compound, system, functional, remark, +2/0 CTL referenced to the 4H-SiC VBM [eV]
regular C-C bond with added O near the interface of SiO2 on the polar faces of 4H-SiC (model 4), "1.1 Å into the 4H-SiC from interface 1, the Si face, (0001), of 4H-SiC against SiO2", r2SCAN meta-GGA, one site in one model; the passivant doesn't stay bonded at the defect; the defect moves or rebonds away from this site; includes a wider rearrangement of the stack; the same calculation in HSE06 missed its lab check, 0.51